First-principles data

Task: estimate the HSE06+D3 result for CBr3F3Si [C2/m] (on the lattice of CCl3F3Si).
Answer: theoretical band gap E_g 5.85 eV